Q: What does DFT-r2SCAN give for Ag12Ge6OS12(131) surface [P1] (remark: may be polar)?
A: The E_surf is 0.4 J/m2.

Q: What does DFT-r2SCAN give for Zr7Sn16TcO48 [P-31m] (remark: the magnetic order is undecided)?
A: The maximum local magnetic moment is 1.82 Bohr magnetons, the μ_0M_s is 0.04 T and the min(E_non-FM) − EFM is 0.0 meV per magnetic atom.

Q: What does r2SCAN+rVV10 give for LiNiBi [P63/mmc]?
A: The magnetization M is 0.0 μ_B/atom.

Q: What does DFT-r2SCAN give for CsSc3O5 [P21/m]?
A: The magnetization M is 0.0 μ_B/atom.

Q: What does DFT-r2SCAN give for Ba2As7Br [P21/m]?
A: The modulus of elasticity in shear is 9 GPa and the Young's modulus E is 25 GPa.

Task: estimate the DFT-HSE06 result for Be9C3N2 [Pnnm].
Answer: calculated energy gap 2.4 eV

Task: estimate the HSEsol result for Zn29PtTe24S6 [C2] (remark: the magnetic order is undecided).
Answer: maximum local magnetic moment 0.68 Bohr magnetons and μ_0M_s 0.01 T

In the lab, RbI (Fm-3m) shows a bulk modulus of 10.6 GPa (300 K).
Task: estimate the r2SCAN+rVV10 result for RbI [Cmcm].
Answer: bulk elastic modulus 14 GPa

Q: What does DFT-HSE06 give for BaSr2BiBr3 [P4/mmm]?
A: The calculated energy gap is 1.7 eV.

Q: What does DFT-r2SCAN give for Ti2NbB4 [Imm2]?
A: The magnetization M is 0.0 μ_B/atom.

Q: What does the study of adsorption in HSE06 (starting from r2SCAN+rVV10's structures) give for ZnBeTe2(010) surface [Pna21]?
A: The energy of adsorption of CO from the Heyd–Scuseria–Ernzerhof (HSE06) functional is -0.60 eV.

Task: estimate the DFT-HSE06 result for AgInOF2 [Pnma].
Answer: calculated minimum vertical gap between the valence and conduction bands 1.95 eV and bandgap calculated with spin–orbit coupling (SOC) 1.77 eV